Formula & Space group & Case & Functional & E_f [eV] \\
\hline
LaCu2Ga3 & P6/mmm, #191 & neutral Cu on the Ga site (Cu_Ga), 36-atom cell, from the pure elements & r2SCAN meta-GGA & 0.26 \\